DFT results

bare Al(111), surface Al atom (bonded to 9 Al, and to O and N of the adsorbate; 0.2 Å above the adsorbate-free surface's top heavy atom) beside intact adsorbed NO, coverage 0.91 per nm² / r²SCAN on r²SCAN+rVV10 geometries (remark: at best metastable, as a reacted form is lower) / ground-state partial charge on Al from Bader analysis: 1.09 e / final-state partial charge on Al from Bader analysis, including the charge of the core hole: 0.03 e
wurtzite AlN [P63mc], Sc on Al's site next to interstitial H, charge -1, atom: Al with 1 H at 1.78 Å and 4 N at 1.88 to 1.96 Å, 1.8 Å from the defect / r²SCAN / ground-state q<sub>Bader</sub>(Al): 2.41 e / Δq<sub>Bader</sub>(Al) relative to the pristine bulk: 0.01 e